Simulation summary

We ran DFT-LDA on a neutral Bi-on-Se antisite (site 2 of 4) in a sheet of Bi1 Sb3 Se4 Te2 (relative to the pure elements, supercell of 20 atoms) (remark: doubtful: it includes the strain energy of another functional's geometry) and found that its formation enthalpy is 0.90 eV.
When the neutral Pt vacancy (site 3 of 3) in Pt3 S1 Se7 Ta1 in P3m1, trigonal (relative to the pure elements, supercell of 36 atoms) is calculated with DFT (PBE) (remark: doubtful: it includes the strain energy of another functional's geometry), the formation enthalpy is 2.72 eV.
When a neutral As-on-Ga antisite (site 2 of 2) in Al1 As3 Ga1 In1 in Pm, monoclinic (relative to the pure elements, supercell of 24 atoms) is calculated with PBE+D4 (remark: doubtful: it includes the strain energy of another functional's geometry), the formation enthalpy is 1.93 eV.
When the neutral Ti vacancy in C4 Ta3 Ti1 in Pm3̄m, cubic (relative to the pure elements, supercell of 32 atoms) is calculated with MACE-MPA-0 (machine-learned potential), the formation enthalpy is 5.14 eV.